Simulation summary

At the DFT-PBEsol level, Ba2FeNbO6 in Fm-3m, cubic (remark: not the ground state) shows a largest local magnetic moment (spin contribution) of 3.971 μB.
At the DFT-r2SCAN level, the (10-10) facet of Sc3CoIn3Ge2 in P-62m, hexagonal (film thickness 18.2 Å) shows a work function of 3.8 eV.